r2SCAN+rVV10 run on SrAuSbTe₃ (space group P2₁/m, #11) finished: distance to the next valence band = 0.32 eV